a-InGaZnO (In:Ga:Zn = 2:1:2), Zn atom (bonded to 4 O; 3.48 Å from the defect) at an O vacancy holding one H (charge +1; as H on metal; the missing O was bonded to 3 In; nearest metals In at 2.1 Å, In at 2.1 Å, In at 2.6 Å, In at 3.3 Å and Zn at 3.5 Å) by HSE06 on r2SCAN geometries (remark: such values missed their lab check; a learned potential made the glass) → quadrupole coupling C_Q of ⁶⁷Zn 24.1 MHz
amorphous In-Ga-Zn oxide (In:Ga:Zn = 1:3:6), Zn atom (bonded to 3 O and 1 H; to 4 O without the defect; 1.74 Å from the defect) at an O vacancy holding one H (charge +1; as H on metal; the missing O was bonded to 1 Ga and 3 Zn; nearest metals Zn at 1.8 Å, Zn at 1.9 Å, Zn at 2.3 Å, Ga at 2.8 Å and Zn at 3.3 Å) by DFT-r2SCAN (remark: such values missed their lab check; a learned potential made the glass) → quadrupole coupling C_Q of ⁶⁷Zn -15.2 MHz, field-gradient asymmetry η 0.85
amorphous InGaZnO4 of low density (4.75 g/cm³), Zn atom (bonded to 4 O at 1.91 to 2.03 Å), defect-free, quenched sample 7 by r2SCAN with semicore states (remark: such values missed their lab check; a learned potential made the glass) → quadrupole coupling C_Q of ⁶⁷Zn 31.6 MHz
a-InZnO (In:Zn = 1:3), Zn atom (bonded to 4 O; 3.46 Å from the defect) (the lower in coupling of 2 such) at an O vacancy holding one H (charge +1; as H on metal; the missing O was bonded to 2 In and 1 Zn; nearest metals Zn at 1.8 Å, In at 2.1 Å, Zn at 2.7 Å, In at 2.7 Å and Zn at 2.9 Å) by DFT-r2SCAN (remark: such values missed their lab check; a learned potential made the glass; includes a lasting rearrangement of the glass) → quadrupole coupling C_Q of ⁶⁷Zn -13.9 MHz, field-gradient asymmetry η 0.25
a-InGaZnO (In:Ga:Zn = 1:1:2), Zn atom (bonded to 4 O at 1.90 to 2.14 Å), defect-free, quenched sample 6 by HSE06 on r2SCAN geometries (remark: such values missed their lab check; a learned potential made the glass) → quadrupole coupling C_Q of ⁶⁷Zn 34.6 MHz
a-InGaZnO (In:Ga:Zn = 5:1:6), Zn atom (bonded to 4 O; 2.41 Å from the defect) at an O vacancy holding one H (charge +1; as H on metal; the missing O was bonded to 2 In and 2 Zn; nearest metals Zn at 1.9 Å, In at 2.0 Å, In at 2.2 Å, Zn at 2.4 Å and Zn at 3.0 Å) by HSE06 on r2SCAN geometries (remark: such values missed their lab check; a learned potential made the glass) → quadrupole coupling C_Q of ⁶⁷Zn 44.9 MHz
a-InGaZnO (In:Ga:Zn = 3:1:2), Zn atom (bonded to 5 O at 1.90 to 2.43 Å), defect-free, quenched sample 3 by r2SCAN with semicore states (remark: such values missed their lab check; a learned potential made the glass) → quadrupole coupling C_Q of ⁶⁷Zn -17.7 MHz
a-InGaZnO (In:Ga:Zn = 2:1:1), Zn atom (bonded to 5 O at 1.95 to 2.44 Å), defect-free, quenched sample 6 by DFT-r2SCAN (remark: such values missed their lab check; a learned potential made the glass) → quadrupole coupling C_Q of ⁶⁷Zn -18.2 MHz, field-gradient asymmetry η 0.06